Simulation summary

Crystal; Space group; Theory; Heat of formation [eV/atom]
CoIr5; C2/m; DFT (r2SCAN); 0.02